Computed values

According to WC, La2MgY in Fm-3m, no. 225 has a density of states within about 0.2 eV of the Fermi level of 1.405 states/eV per atom and a mean Fermi velocity of 2.913 10⁵ m/s.
At the HSE06 level, FePb2O2F2 in I4/mmm, no. 139 shows a bulk modulus of 99 GPa.
According to r2SCAN+D3(BJ), Ga2Au2Se3S in Pm, no. 6 has a computed smallest direct gap of 1.289 eV.
At the vdW-DF2 level, CdIn2F4 in I4/mmm, no. 139 shows a shear modulus (Hill average) of 12.72 GPa, a Young's modulus (Hill average) of 31.55 GPa, an elastic constant C11 of 54.42 GPa, an elastic constant C12 of 33.56 GPa and an elastic constant C13 of 9.91 GPa.
At the WC level, RhScLi2O4 in P2/m, no. 10 (remark: doubtful: it includes the strain energy of another functional's geometry) shows an energy of formation of -2.2 eV/atom.
According to HSE12+SOC, Al5PAsSb3 in R3m has a mean electron mass of 0.17 m_e.
At the GW (G0W0@HSE06) level, CsBrF2 in Pnnm, no. 58 shows a computed band gap of 8.1 eV.
According to HSE06, MnTiBa2O6 in Fm-3m, no. 225 (remark: not the ground state; without LO-TO splitting) has a top optical phonon of 734 cm-1.